First-principles data

When a two-dimensional structure of MnPbBr₄ (No. 10) (2 layers) is calculated with r²SCAN+rVV10, the net spin moment is 0.83 μ_B/atom. We ran PBEsol on the Pt₈Co (100) surface (No. 139) (12.4 Å film) and found that its net spin moment is 0.44 μ_B/atom. We ran r2SCAN on Rh₄Fe₁₆MoCr₃ (No. 215) (remark: doubtful) and found that its net spin moment is 2.33 μ_B/atom. We ran optPBE-vdW on IrCrTiHf (No. 139) and found that its net spin moment is 0.17 μ_B/atom.